Simulation summary

TaNi2P2 in P-3m1 by DFT-r2SCAN → elastic stiffness constant C11 310 GPa, elastic stiffness constant C12 141 GPa, elastic stiffness constant C13 155 GPa, elastic stiffness constant C33 300 GPa, elastic stiffness constant C44 59.4 GPa, elastic stiffness constant C14 24.8 GPa
rhombohedral V7W6 in R-3m, No. 166 by DFT-r2SCAN → DOS at EF with SOC 0.68 per eV per atom, cohesive energy Ec including the spin-orbit interaction 5.97 eV/atom
tetragonal ordered Sn2.5Ge0.5Sb2 in I4/mmm, No. 139 by r²SCAN+rVV10 → ωp 7.90 eV, Fermi-surface rms average of vF 12.0 ×10⁵ m/s, figure of merit ρ0λ 10.3 ×10⁻¹⁶ Ω m², min. plasma freq. 7.84 eV, maximum plasma frequency 8.03 eV, resistivity–mean free path product along the best axis 10.0 ×10⁻¹⁶ Ω m²
hexagonal NaPO3NH3 in P63, No. 173 by DFT-r2SCAN → zz component of the Na electric-field-gradient tensor in its principal axis system 0.024 ×10²¹ V/m², asymmetry parameter of the electric field gradient at Na 0.00, unsigned quadrupole coupling constant (QCC) of Na 0.060 MHz, position of the highest-frequency peak in the sodium NQR spectrum 0.030 MHz, zz component of the P electric-field-gradient tensor in its principal axis system 6.87 ×10²¹ V/m², asymmetry parameter of the electric field gradient at P 0.00
tetragonal Ag2CuAlTe4 in I-4, No. 82 by r²SCAN+rVV10 → mean Bader atomic volume of silver 24.2 Å3, mean Bader atomic volume of copper 16.5 Å3, mean Bader atomic volume of aluminum 8.8 Å3, mean Bader atomic volume of tellurium 39.1 Å3
orthorhombic V2Ni3 in Cmcm, No. 63 by DFT-r2SCAN → theoretical energy gap 0.0 eV
monoclinic Mg2Ir3Zn6 in C2/m, No. 12 by DFT-r2SCAN → Zn–Zn nearest-neighbor distance 2.57 Å, closest Ir–Zn contact distance 2.62 Å, closest Mg–Zn contact distance 2.68 Å
tetragonal Zr4In2N in I41/amd, No. 141 by DFT-r2SCAN (remark: metallic, and in good metals electrons carry most of the heat) → ratio of bulk modulus to shear modulus 2.16, longitudinal sound velocity 5.20 km/s, speed of sound (transverse waves) 2.78 km/s, Debye sound velocity vD 3.11 km/s, Debye temperature 343 K, κ_min 0.82 W/(m·K)